r2SCAN meta-GGA gives a neutral Nb vacancy (site 1 of 2) in HfNb2WN2 (P4mm) (24-atom cell) a density of states within about 0.4 eV of the Fermi level of 0.567 states/eV per atom. r2SCAN+D3(BJ) predicts that an ultrathin sheet of monoclinic Sn₂S₂SeTe (Pm, monoclinic) (2-layer stack) (remark: doubtful) has a work function of 5.86 eV. GGA-PBEsol predicts that a neutral N vacancy in LaHfNO2 (I212121) (30-atom cell) (remark: doubtful: the moment doesn't fit the electron count, so bands are partly filled on this k-mesh) has a net spin moment of the cell of 0.735 μB and a largest spin moment on one atom of 0.069 μB. rev-vdW-DF2 gives B substituting for N in δ′-NbN (P63/mmc) (1 in 18) a density of states within about 0.4 eV of the Fermi level of 0.270 states/eV per atom. TASK predicts that a F-for-O substitution in tetragonal BiGd₂O₂ (I4/mmm, tetragonal) (x_F = 25%) has a density of states within about 0.4 eV of the Fermi level of 0.171 states/eV per atom, a spin polarisation near the Fermi level of -2.89 %, a net spin moment of the cell of 28 μB and a largest spin moment on one atom of 6.754 μB. PET-OMat-S (machine-learned potential) predicts that monoclinic Ir₆Co₂RhTi₃ (P2/m, monoclinic) has a volume of 13.9 Å³ per atom. HSE06 hybrid DFT gives orthorhombic InLaO₃ (Imma, orthorhombic) a formation energy of -2.62 eV per atom. mBEEF gives trigonal ZnCdBeTe₃(11-20) (P3m1, trigonal) (slab thickness = 8.5 Å) an electron affinity of 3.46 eV. SOGGA gives Ga substituting for Al (12-fold site) in Sr3Al11 (C2/m) (1 in 22) a density of states within about 0.4 eV of the Fermi level of 0.383 states/eV per atom. r2SCAN meta-GGA predicts that a neutral vacancy on the Ta sublattice in tetragonal ZnPd₉Ta₂ (P4/mmm, tetragonal) (24 atoms per supercell) has a mean outward shift of the defect site's first shell of neighbours of -0.001 Å and a largest shift of a host atom of 0.150 Å. AM05 gives Al substituting for Ge (site 4 of 8) in SnGe8C (Cm) (1 in 24) (remark: doubtful: it includes the strain energy of another functional's geometry) a substitution energy of 0.46 eV. HSE06 hybrid DFT gives Ca2NiCu (R3m) a density of states within about 0.2 eV of the Fermi level of 0.485 states/eV per atom.